Simulation summary

## Sc2MgZrC [P4/mmm]
r²SCAN results
mean Bader basin volume (Sc): 13.8 Å³
mean Bader basin volume (Mg): 19.0 Å³
mean Bader basin volume (Zr): 32.0 Å³
mean Bader basin volume (C): 18.8 Å³

## Ca3WO6 (tricalcium tungstate) [R-3]
r²SCAN results
mean Bader basin volume (Ca): 12.0 Å³
mean Bader basin volume (W): 8.6 Å³
mean Bader basin volume (O): 15.7 Å³

## CuMgF4 [I4/mcm]
r2SCAN+U results
mean Bader basin volume (Cu): 9.2 Å³
mean Bader basin volume (Mg): 4.8 Å³
mean Bader basin volume (F): 12.1 Å³

## Ca2MnAsO6 [P21/m]
r2SCAN+U results
mean Bader basin volume (Ca): 11.1 Å³
mean Bader basin volume (Mn): 7.8 Å³
mean Bader basin volume (As): 6.0 Å³
mean Bader basin volume (O): 12.0 Å³